Simulation summary

1. WSi2N4 (space group P63/mmc): r²SCAN+rVV10 average volume per atom 10.2 Å³/atom
2. BaSi7P10(011) slab (space group P1): r²SCAN+rVV10 (remark: may be polar) γ_surf 1.01 J/m^2
3. Ca3Cd2Ga9 intermetallic (space group Immm): r²SCAN D_calc 5.66 g/cm3, decomposition energy (negative if stable) 37 meV per atom, E_coh 2.81 eV per atom, N(EF) 0.32 per eV per atom
4. alpha-VBiPbO5: r²SCAN magnetic moment 0.00 μB per atom
5. bismuth zirconium oxide (Bi2Zr5O13) (space group P21/c), face: (1 7 -1): r²SCAN, with faces that a learned potential relaxed and DFT didn't formation energy of a 5 nm nanoparticle from MLIP-relaxed slabs (no DFT relaxation) -2.995 eV per atom
6. zinc iodate (space group Pa-3): r²SCAN average volume per atom 16.9 Å³/atom
7. Y3Th2Sn3 intermetallic (space group P63/mcm), (11-22)-oriented surface: r²SCAN γ_surf 1.11 J/m^2
8. molybdenum gallium boride (Mo16Ga7B16) (space group Pmm2): revTPSS magnetic moment 0.00 μB per atom
9. Ba2MgSi2O7 (space group P-421m), face: (1 0 0): a search for surface states (r²SCAN) calculated energy range of the band gap covered by surface states 1.27 eV, calculated band gap narrowing due to occupied surface states 1.27 eV, calculated intrusion of empty surface bands into the bulk gap 0.00 eV
10. hafnium telluride (Hf4Te23) (space group C2/m): r²SCAN+D4 magnetic moment 0.00 μB per atom
11. AlSi3C3N (space group P3m1): HSE average volume per atom 10.3 Å³/atom
12. Al2MgSiP4 (space group I-42m): the study of doping limits (r²SCAN, against HSE06's band edges) lowest Fermi level attainable by p-type doping, referenced to the VBM 1.06 eV, n-type doping limit (E_CBM − EF) 0.11 eV, min(n-type doping limit below CBM, p-type doping limit above VBM) 0.11 eV
13. Ca2Li3PN4 (space group P21/m): r²SCAN modulus of rigidity 73 GPa, Young's modulus 174 GPa
14. Pt4Be intermetallic (space group I4/m): a learned potential, on a structure that the potential relaxed and DFT didn't equilibrium volume V0 from ML force field relaxation only (no DFT relaxation) 13.54 Å³/atom, formation energy from a machine-learning potential on its own relaxed structure without DFT relaxation -0.262 eV per atom, ΔE_MLIP vs. competing phases (MLIP-relaxed, not DFT-relaxed) 75 meV per atom
15. cerium thorium oxide (CeThO4) (space group Fd-3m): r²SCAN average volume per atom 14.0 Å³/atom
16. sodium hafnium nitride (NaHf4N5) (space group Immm): r²SCAN magnetic moment 0.00 μB per atom